Computed values

Crystal  Symmetry  System  Method  Remark  Result
SiH adlayer on the Si-terminated Mo₅Si₃ (110) facet  -  lateral cell area: 1.01 nm²  rev-vdW-DF2  at best metastable in rev-vdW-DF2  WF at 17.9 per nm² 4.63 eV; layer-averaged Bader charge of the adsorbates at a surface density of 17.9 nm⁻² -0.03 e
an adlayer of NH on Si-terminated TaSi2(10-12)  -  1.53 nm² cell  rev-vdW-DF2  the surface itself rearranges; lies above a mixture of thinner and denser layers in rev-vdW-DF2  WF at 7.9 per nm² 3.45 eV; layer-averaged Bader charge of the adsorbates at a surface density of 7.9 nm⁻² -1.40 e
Cu  Fm-3m  free-standing 1.68 nm diameter [100] nanowire, 69 atoms per repeat  RPBE on rescaled r2SCAN geometries  this method missed its lab check on elements' work functions  work function 4.12 eV
SiH₃(ads) on Mo(110)  -  lateral cell area: 1.12 nm²  rev-vdW-DF2  at best metastable in rev-vdW-DF2  WF at 6.2 per nm² 4.23 eV; layer-averaged Bader charge of the adsorbates at a surface density of 6.2 nm⁻² -0.40 e; WF at 7.1 per nm² 4.22 eV; layer-averaged Bader charge of the adsorbates at a surface density of 7.1 nm⁻² -0.37 e
OH(ads) on Pt(111)  -  lateral cell area: 1.29 nm²  rev-vdW-DF2  at best metastable in rev-vdW-DF2  WF at 7.0 per nm² 6.19 eV; layer-averaged Bader charge of the adsorbates at a surface density of 7.0 nm⁻² -0.34 e; WF at 15.5 per nm² 6.38 eV; layer-averaged Bader charge of the adsorbates at a surface density of 15.5 nm⁻² -0.30 e
rhodium metal  Fm3̄m  free-standing [110] NW (diameter 0.81 nm), 10 atoms per unit cell  r2SCAN meta-GGA  this method missed its lab check on elements' work functions; magnetic here, unlike the bulk, perhaps spuriously  work function 4.67 eV
one Sb atom on free-standing graphene with a divacancy whose 4 rim atoms are alternately substituted by N and O  -  adsorption minimum, periodically repeated 70-atom sheet  r2SCAN+rVV10  -  work function on the side with the atom 4.08 eV
ruthenium  P6₃/mmc  self-supporting film (orientation (101̄0), thickness 0.7 nm), atomic layers: 6, termination: Ru (both surfaces), as-cut outer layer spacing: 0.78 Å  RPBE on rescaled r2SCAN geometries  this method missed its lab check on elements' work functions  work function 4.63 eV